{"compound": "the reaction BHCl2* → BCl2* + H* on Mo(111)", "method": "r²SCAN+rVV10//rev-vdW-DF2", "remark": "not checked against measurements", "reaction energy (each species adsorbed separately) [eV]": 0.38}
{"compound": "bare Si(001)-2×1 surface", "system": "reaction AsH2C(CH3)3(g) → AsHC(CH3)3* + H* (dissociative adsorption) at neighbouring atoms of two dimers in one row (bare Si and bare Si), cell cross-section 2.36 nm² parallel to the surface", "method": "RPBE//r²SCAN+rVV10", "remark": "not checked against measurements; the path was followed in a higher electronic state", "reaction energy (from the separated reactants to the product) [eV]": -1.28}
{"compound": "BHCl(ads) → BH(ads) + Cl(ads) on the Rh(111) surface", "method": "rev-vdW-DF2", "remark": "not checked against measurements", "reaction energy (each species adsorbed separately) [eV]": -0.83}
{"compound": "decomposition of adsorbed SiO to O and Si adatoms over aluminum-terminated gamma-TiAl(110)", "method": "RPBE//rev-vdW-DF2", "remark": "not checked against measurements", "reaction energy (each species adsorbed separately) [eV]": -0.58}